Simulation summary

HfO2 (Pca21), N on O's site, charge +3, at a 3-fold site of O, C1 symmetry, local vibrational mode: the highest of 2, mainly a stretch of O-N | r2SCAN (remark: its lab check passed, but had no case like this) | harmonic ¹⁴N → ¹⁵N isotope shift for the defect N atom: -19.1 cm⁻¹ | Δω$_{harm}$ (¹⁶O → ¹⁸O at an O site 1.45 Å from the defect N): -13.6 cm⁻¹
cubic Y$_2$O$_3$, O–O complex ($\mathrm{O_{i}}$–$\mathrm{O_{i}}$), charge 0, C1 symmetry, local vibrational mode: the highest of 2, mainly a stretch of O-O | r2SCAN (remark: its lab check passed, but had no case like this) | harmonic wavenumber shift Δν̃ of the doubly ¹⁸O-labeled defect relative to the ¹⁶O/¹⁶O defect: -21.1 cm⁻¹ | Δω$_{harm}$ (¹⁶O → ¹⁸O, one O at 1.47 Å from the defect O): -31.6 cm⁻¹
4H-SiC (P6$_3$mc), B–O complex ($\mathrm{B_{Si}}$–$\mathrm{O_{i}}$), 4H polytype, charge 0, C1 but nearly Cs symmetry, local vibrational mode: the 3rd highest of 3 | r2SCAN (remark: may lie within the host's longitudinal optical band) | harmonic vibrational frequency shift on substituting ¹⁰B for the defect's ¹¹B: 7.4 cm⁻¹ | Δω$_{harm}$ (¹⁶O → ¹⁸O at the defect O): -9.4 cm⁻¹ | change in harmonic vibrational frequency when carbon-13 replaces one carbon-12 atom 1.45 Å from the defect's oxygen: -12.4 cm⁻¹
GaAs, Ga–O complex ($\mathrm{Ga_{As}}$–$\mathrm{O_{As}}$), charge -1, Cs symmetry, local vibrational mode: the highest of 2 found about its light atoms | r2SCAN | Δω$_{harm}$ (¹⁶O → ¹⁸O at the defect O): -20.4 cm⁻¹